Calculated properties

r2SCAN-D4/SMD//B3LYP-D4 gives the aqueous cleavage of the Ge-O bond of Ge(OH)3-OGe(OH)3 (a cluster model of GeO2) by H3PO4 (1 further explicit water, etchant at 1 mol/L, an alternative to the lowest path found, associative path) (remark: this method missed its lab check) a Gibbs energy barrier at 25 °C (largest rise from the reactants or any minimum reached first) of 37.7 kJ/mol.
ωB97M-V/C-PCM//B3LYP-D4 predicts that H2O, assisted by H₃PO₄, cleaving the Si-Si bond of SiHF-Si in water on an edge of a ten-atom silicon cluster capped with H modelling a (100) surface (associative alternative to the lowest reaction path identified, at 1 M etchant with 3 more explicit waters) (remark: this method missed its lab check) has a Gibbs energy barrier at 25 °C (largest rise from the reactants or any minimum reached first) of 113.5 kJ/mol.
LC-ωPBE-D3(BJ)/SMD//B3LYP-D4 predicts that the aqueous cleavage of the Y-O bond of Y(OH)2(H2O)-OSi(OH)3 (a cluster model of a silicate of Y) by H2O2 (keeping its O-O bond) (3 further explicit waters, etchant at 1 mol/L, a path on which the metal first binds the new group) (remark: this method missed its lab check; the metal has fewer neighbors than in many solids, so may react far more easily than its film; the metal may hold too few waters; ωB97M-V's barriers on metals are below measured ones; forms with a further bridge, which can be much lower, were left out) has a Gibbs energy barrier at 25 °C (largest rise from the reactants or any minimum reached first) of 35.2 kJ/mol and a log10 of the Eyring rate per bond in s⁻¹ (25 °C, 1 mol/L of etchant) of 6.6.
LC-ωPBE-D3(BJ)/SMD//B3LYP-D4 gives the aqueous cleavage of the Ge-H bond of Ge(GeH3)(SiH3)2-H (a cluster model of SiGe) by water (3 further explicit waters, in pure water, direct path with no adduct) (remark: this method missed its lab check; ωB97M-V's barriers for Ge and SiGe are far above those from measured etch rates) a Gibbs energy barrier at 25 °C (largest rise from the reactants or any minimum reached first) of 197.0 kJ/mol and a log10 of the Eyring rate per bond in s⁻¹ (25 °C, in pure water) of -21.7.
LC-ωPBE-D3(BJ)/SMD//B3LYP-D4 predicts that Si-O bond breaking by aqueous NH₄⁺ HF₂⁻ etchant in the Si(CH₃)₂(OH)-OSiH₃ cluster model of low-k carbon-doped oxide (explicit solvation by 3 extra waters, 1 molar etchant in preassociated form, associative channel) (remark: this method missed its lab check) has a Gibbs energy barrier at 25 °C (largest rise from the reactants or any minimum reached first) of 75.4 kJ/mol and a log10 of the Eyring rate per bond in s⁻¹ (25 °C, 1 mol/L of preassociated etchant) of -0.4.
LC-ωPBE-D3(BJ)/SMD//B3LYP-D4 gives F⁻-induced Ge-Ge bond breaking in Ge(OH)₂F-GeH₃ (a germanium cluster model) in water (associative alternative to the lowest reaction path identified, at 1 M etchant with 3 more explicit waters) (remark: this method missed its lab check; ωB97M-V's barriers for Ge and SiGe are far above those from measured etch rates) a Gibbs energy barrier at 25 °C (largest rise from the reactants or any minimum reached first) of 162.9 kJ/mol.
LC-ωPBE-D3(BJ)/SMD//B3LYP-D4 gives aqueous acid attack by H₃O⁺ on cluster-modeled SiCN (SiF₃-N(CH₃)SiH₃) with hydrolytic Si-N bond rupture (with 3 extra explicit water molecules and 1 M etchant, via an associative route) (remark: this method missed its lab check; ωB97M-V's Si-N barriers are far below those from measured etch rates) a Gibbs energy barrier at 25 °C (largest rise from the reactants or any minimum reached first) of 60.5 kJ/mol and a log10 of the Eyring rate per bond in s⁻¹ (25 °C, 1 mol/L of etchant) of 2.2.
ωB97M-V/C-PCM//B3LYP-D4 gives the aqueous oxidation of the Si-H bond of Si-H on the dimer of a nine-atom cage cut from Si(100) and capped with H (a cluster model of silicon) by H2O2 with F⁻ (multi-step oxidation pathway, 3 extra explicit waters, 1 mol L⁻¹ pre-associated etchant) (remark: this method missed its lab check) a Gibbs energy barrier at 25 °C (largest rise from the reactants or any minimum reached first) of 126.6 kJ/mol and a log10 of the Eyring rate per bond in s⁻¹ (25 °C, 1 mol/L of preassociated etchant) of -9.4.
ωB97M-V/SMD//B3LYP-D4 gives Si–Si bond breaking by HF attack on SiH₂(SiH₃)-SiH₃ in water (cluster model for Si) (plus 6 explicit H2O, etchant conc. 1 M, proceeding directly with no adduct on a path other than the lowest found) (remark: this method missed its lab check) a Gibbs energy barrier at 25 °C (largest rise from the reactants or any minimum reached first) of 108.7 kJ/mol.
DLPNO-CCSD(T)/CBS//B3LYP-D4 plus ωB97M-V/SMD solvation predicts that the reaction of neutral HF with SiF₃-CH₂NH₂ in water that breaks the Si-C bond (cluster model of an as-made or post-plasma low-k film) (with 3 extra explicit water molecules and 1 M etchant, via an associative route) (remark: this method missed its lab check) has a Gibbs energy barrier at 25 °C (largest rise from the reactants or any minimum reached first, even off the path) of 125.5 kJ/mol and a log10 of the Eyring rate per bond in s⁻¹ (25 °C, 1 mol/L of etchant) of -9.2.
ωB97M-V/C-PCM//B3LYP-D4 predicts that Si–Ge bond cleavage in SiH(GeH₃)(OH)-GeH₃ (a cluster model of SiGe) by aqueous F⁻ in the presence of NH₄⁺ (explicit solvation by 3 extra waters, 1 molar etchant in preassociated form, associative channel) (remark: this method missed its lab check; ωB97M-V's barriers for Ge and SiGe are far above those from measured etch rates) has a Gibbs energy barrier at 25 °C (largest rise from the reactants or any minimum reached first) of 43.8 kJ/mol and a log10 of the Eyring rate per bond in s⁻¹ (25 °C, 1 mol/L of preassociated etchant) of 5.1.
ωB97M-V/C-PCM//B3LYP-D4 predicts that the aqueous cleavage of the Ge-Ge bond of Ge(OH)F2-GeH3 (a cluster model of germanium) by HF (3 further explicit waters, etchant at 1 mol/L, an alternative to the lowest path found, associative path) (remark: this method missed its lab check; ωB97M-V's barriers for Ge and SiGe are far above those from measured etch rates) has a Gibbs energy barrier at 25 °C (largest rise from the reactants or any minimum reached first) of 204.4 kJ/mol.
LC-ωPBE-D3(BJ)/SMD//B3LYP-D4 gives aqueous peracetic acid oxidizing the Si-Si bond of the SiGe model cluster Si(OH)₃-Si(SiH₃)₂GeH₃ (stepwise oxidation mechanism, 3 additional explicit waters, etchant concentration 1 mol/L) (remark: this method missed its lab check) a Gibbs energy barrier at 25 °C (largest rise from the reactants or any minimum reached first) of 83.5 kJ/mol and a log10 of the Eyring rate per bond in s⁻¹ (25 °C, 1 mol/L of etchant) of -1.8.
r2SCAN-D4/SMD//B3LYP-D4 gives the reaction of ScCl₂(H₂O)–NHSc(OH)₂(H₂O) (model compound for ScN) with HF and the H₃O⁺ ion that cleaves the Sc–N linkage in water (with 3 extra waters treated explicitly, 1 mol L⁻¹ preassembled etchant, metal first coordinates the incoming group) (remark: this method missed its lab check; a structure keeps a stray imaginary mode; rough, as its top isn't a saddle; the metal has fewer neighbors than in many solids, so may react far more easily than its film; the metal may hold too few waters; ωB97M-V's barriers on metals are below measured ones; forms with a further bridge, which can be much lower, were left out) a Gibbs energy barrier at 25 °C (largest rise from the reactants or any minimum reached first) of 62.0 kJ/mol and a log10 of the Eyring rate per bond in s⁻¹ (25 °C, 1 mol/L of preassociated etchant) of 1.9.
LC-ωPBE-D3(BJ)/SMD//B3LYP-D4 gives aqueous Zn-Se scission with OH⁻ as the etching species (Zn(OH)(H₂O)₂-SeH cluster for ZnSe) (3 additional explicit water molecules, 1 M etchant, hydrolysis) (remark: this method missed its lab check; the metal has fewer neighbors than in many solids, so may react far more easily than its film; the metal may hold too few waters; ωB97M-V's barriers on metals are below measured ones) a Gibbs energy barrier at 25 °C (largest rise from the reactants or any minimum reached first) of 45.5 kJ/mol and a log10 of the Eyring rate per bond in s⁻¹ (25 °C, 1 mol/L of etchant) of 4.8.
PBE0-D3(BJ)/SMD//B3LYP-D4 predicts that the aqueous cleavage of the Ta-O bond of TaO(OH)2-OTaO(OH)2 (a cluster model of Ta2O5) by NH3 (3 further explicit waters, etchant at 1 mol/L, an alternative to the lowest path found, a path on which the metal first binds the new group) (remark: this method missed its lab check; the metal has fewer neighbors than in many solids, so may react far more easily than its film; the metal may hold too few waters; ωB97M-V's barriers on metals are below measured ones; forms with a further bridge, which can be much lower, were left out) has a Gibbs energy barrier at 25 °C (largest rise from the reactants or any minimum reached first) of 64.5 kJ/mol.
ωB97M-V/SMD//B3LYP-D4 predicts that aqueous Si-N scission with HF₂⁻ as the etching species (SiF₃-NHSi(CH₃)₃ cluster for SiCN) (with 3 extra explicit water molecules and 1 M etchant, via an associative route) (remark: this method missed its lab check; ωB97M-V's Si-N barriers are far below those from measured etch rates) has a Gibbs energy barrier at 25 °C (largest rise from the reactants or any minimum reached first) of 32.4 kJ/mol and a log10 of the Eyring rate per bond in s⁻¹ (25 °C, 1 mol/L of etchant) of 7.1.
r2SCAN-D4/SMD//B3LYP-D4 gives the aqueous cleavage of the Si-Ge bond of SiF3-Ge(GeH3)3 (a cluster model of SiGe) by OH⁻ (3 further explicit waters, etchant at 1 mol/L, associative path) (remark: this method missed its lab check; rough, as its top isn't a saddle; ωB97M-V's barriers for Ge and SiGe are far above those from measured etch rates) a Gibbs energy barrier at 25 °C (largest rise from the reactants or any minimum reached first) of 36.0 kJ/mol and a log10 of the Eyring rate per bond in s⁻¹ (25 °C, 1 mol/L of etchant) of 6.5.
PBE0-D3(BJ)/SMD//B3LYP-D4 gives attack by H₂O₂, with retention of its O–O bond, that ruptures the Zr–O bond of a Zr(OH)₃-OZr(OH)₃ cluster representing ZrO₂ in aqueous medium (3 added explicit waters, c(etchant) = 1 mol/L, via initial addition of the new group to the metal) (remark: this method missed its lab check; the metal has fewer neighbors than in many solids, so may react far more easily than its film; the metal may hold too few waters; ωB97M-V's barriers on metals are below measured ones; forms with a further bridge, which can be much lower, were left out) a Gibbs energy barrier at 25 °C (largest rise from the reactants or any minimum reached first) of 47.6 kJ/mol and a log10 of the Eyring rate per bond in s⁻¹ (25 °C, 1 mol/L of etchant) of 4.4.
ωB97M-V/C-PCM//B3LYP-D4 gives water attack on the Ge-H bond of the Ge(SiH₃)₃-H cluster (model for SiGe), aided by NH₃, in aqueous solution (reactants plus 3 explicit H2O, etchant conc. 1 M, direct non-adduct route) (remark: this method missed its lab check; ωB97M-V's barriers for Ge and SiGe are far above those from measured etch rates) a Gibbs energy barrier at 25 °C (largest rise from the reactants or any minimum reached first) of 155.7 kJ/mol and a log10 of the Eyring rate per bond in s⁻¹ (25 °C, 1 mol/L of etchant) of -14.5.
r2SCAN-D4/SMD//B3LYP-D4 predicts that aqueous Si-O scission with OH⁻ as the etching species (Si(OSiH₃)F₂-OSiH₃ cluster for SiO₂) (with 4 extra explicit water molecules and 1 M etchant, via an associative route) (remark: this method missed its lab check) has a Gibbs energy barrier at 25 °C (largest rise from the reactants or any minimum reached first) of 57.1 kJ/mol and a log10 of the Eyring rate per bond in s⁻¹ (25 °C, 1 mol/L of etchant) of 2.8.
r2SCAN-D4/SMD//B3LYP-D4 gives the breaking in water of the gallium–oxygen bond of Ga(OH)₂(H₂O)-OGa(OH)₂(H₂O), a cluster mimicking Ga₂O₃, by NH₂OH binding through its own oxygen (3 added explicit waters, c(etchant) = 1 mol/L, via initial addition of the new group to the metal) (remark: this method missed its lab check; the metal has fewer neighbors than in many solids, so may react far more easily than its film; the metal may hold too few waters; ωB97M-V's barriers on metals are below measured ones; forms with a further bridge, which can be much lower, were left out) a Gibbs energy barrier at 25 °C (largest rise from the reactants or any minimum reached first) of 26.4 kJ/mol and a log10 of the Eyring rate per bond in s⁻¹ (25 °C, 1 mol/L of etchant) of 8.2.
PBE0-D3(BJ)/SMD//B3LYP-D4 predicts that the reaction of HF with In(OH)F(H₂O)–NHIn(OH)₂(H₂O) (model compound for InN) that cleaves the In–N linkage in aqueous solution (3 added explicit waters, c(etchant) = 1 mol/L, via initial addition of the new group to the metal) (remark: this method missed its lab check; the metal has fewer neighbors than in many solids, so may react far more easily than its film; the metal may hold too few waters; ωB97M-V's barriers on metals are below measured ones; forms with a further bridge, which can be much lower, were left out) has a Gibbs energy barrier at 25 °C (largest rise from the reactants or any minimum reached first) of 62.1 kJ/mol and a log10 of the Eyring rate per bond in s⁻¹ (25 °C, 1 mol/L of etchant) of 1.9.
ωB97M-V/SMD//B3LYP-D4 gives breaking of the Ge-O bond of GeF₃-OSi(OH)₃ by water in aqueous solution (a model cluster for germanium silicate) (3 additional explicit water molecules, pure water, associative pathway, not the lowest one found) (remark: this method missed its lab check) a Gibbs energy barrier at 25 °C (largest rise from the reactants or any minimum reached first) of 51.3 kJ/mol.
ωB97M-V/C-PCM//B3LYP-D4 predicts that the TaO(OH)₂-OTaO(OH)₂ + H2C2O4 Ta-O bond-cleavage step in water, on a cluster model of Ta₂O₅ (3 added explicit waters, c(etchant) = 1 mol/L, via initial addition of the new group to the metal) (remark: this method missed its lab check; the metal has fewer neighbors than in many solids, so may react far more easily than its film; the metal may hold too few waters; ωB97M-V's barriers on metals are below measured ones; forms with a further bridge, which can be much lower, were left out) has a Gibbs energy barrier at 25 °C (largest rise from the reactants or any minimum reached first) of 76.4 kJ/mol and a log10 of the Eyring rate per bond in s⁻¹ (25 °C, 1 mol/L of etchant) of -0.6.
PBE0-D3(BJ)/SMD//B3LYP-D4 predicts that the aqueous cleavage of the Si-B bond of Si(OH)3-BH3⁻ (a cluster model of boron-doped silicon) by F⁻ (3 further explicit waters, etchant at 1 mol/L, a second alternative to the lowest path found, dissociative path) (remark: this method missed its lab check; continuum solvation is poor at so high a charge) has a Gibbs energy barrier at 25 °C (largest rise from the reactants or any minimum reached first) of 144.9 kJ/mol.
PBE0-D3(BJ)/SMD//B3LYP-D4 gives the aqueous-phase oxidation of Si(OSiH₃)(OH)₂-CH₃ at its Si-C bond by H₂O₂ with F⁻ anion (cluster model of a low-k organosilicate) (multi-step oxidation pathway, 3 extra explicit waters, 1 mol L⁻¹ pre-associated etchant) (remark: this method missed its lab check) a Gibbs energy barrier at 25 °C (largest rise from the reactants or any minimum reached first) of 142.2 kJ/mol and a log10 of the Eyring rate per bond in s⁻¹ (25 °C, 1 mol/L of preassociated etchant) of -12.1.
ωB97M-V/SMD//B3LYP-D4 gives the Hf-O bond-breaking reaction in aqueous etching of Hf silicate by the F⁻ ion (cluster model HfF₃-OSi(OH)₃) (3 added explicit waters, c(etchant) = 1 mol/L, via initial addition of the new group to the metal) (remark: this method missed its lab check; the metal has fewer neighbors than in many solids, so may react far more easily than its film; the metal may hold too few waters; ωB97M-V's barriers on metals are below measured ones; forms with a further bridge, which can be much lower, were left out) a Gibbs energy barrier at 25 °C (largest rise from the reactants or any minimum reached first) of 52.8 kJ/mol and a log10 of the Eyring rate per bond in s⁻¹ (25 °C, 1 mol/L of etchant) of 3.5.
ωB97M-V/C-PCM//B3LYP-D4 gives the aqueous cleavage of the Si-Si bond of Si(OH)3-Si(GeH3)3 (a cluster model of SiGe) by OH⁻ (3 further explicit waters, etchant at 1 mol/L, associative path) (remark: this method missed its lab check) a Gibbs energy barrier at 25 °C (largest rise from the reactants or any minimum reached first) of 52.0 kJ/mol and a log10 of the Eyring rate per bond in s⁻¹ (25 °C, 1 mol/L of etchant) of 3.7.
ωB97M-V/SMD//B3LYP-D4 gives the SiON wet-etch step in which H₃PO₄ and H₃O⁺ jointly cleave the Si-O bond of the model cluster Si(NH₂)(OH)₂-OSiH₃ in water (explicit solvation by 3 extra waters, 1 molar etchant in preassociated form, associative channel) (remark: this method missed its lab check; B3LYP-D4 and ωB97M-V disagree, so the saddle may be misplaced) a Gibbs energy barrier at 25 °C (largest rise from the reactants or any minimum reached first) of 43.6 kJ/mol and a log10 of the Eyring rate per bond in s⁻¹ (25 °C, 1 mol/L of preassociated etchant) of 5.2.
LC-ωPBE-D3(BJ)/SMD//B3LYP-D4 predicts that the aqueous cleavage of the Si-H bond of Si-H on the dimer of a nine-atom cage cut from Si(100) and capped with H (a cluster model of silicon) by NH2O⁻ (with 3 extra explicit water molecules and 1 M etchant, via an associative route) (remark: this method missed its lab check) has a Gibbs energy barrier at 25 °C (largest rise from the reactants or any minimum reached first) of 83.4 kJ/mol and a log10 of the Eyring rate per bond in s⁻¹ (25 °C, 1 mol/L of etchant) of -1.8.
ωB97M-V/C-PCM//B3LYP-D4 predicts that the hydrolysis of the Si-Si bond in Si(SiH₃)(OH)₂-SiH₃ (a cluster model of silicon) in aqueous solution (pure water, 2 explicit water molecules added, direct reaction, no adduct formed) (remark: this method missed its lab check; a lower path may exist) has a Gibbs energy barrier at 25 °C (largest rise from the reactants or any minimum reached first) of 102.8 kJ/mol and a log10 of the Eyring rate per bond in s⁻¹ (25 °C, in pure water) of -5.2.